Simulation summary

Q: What does HSE06 on r2SCAN geometries give for an In atom (bonded to 6 O; to 5 O without the defect; 2.63 Å from the defect) at interstitial H (charge +1; as a hydroxyl; nearest metals In at 2.6 Å, Zn at 2.7 Å, In at 2.8 Å, Ga at 3.0 Å and In at 3.1 Å) in low-density non-crystalline InGaZnO$_4$ (mass density 5.53 g/cm³) (remark: such values missed their lab check, which had only other elements; a learned potential made the glass)?
A: The ¹¹⁵In quadrupolar coupling constant C_Q is -294 MHz.